{"formula": "PNO", "sg": "P32", "case": "As_P, 1 in 18", "xc": "HSE06", "remark": "doubtful: two programs disagree under PBEsol", "ΔE_sub [eV]": 3.36}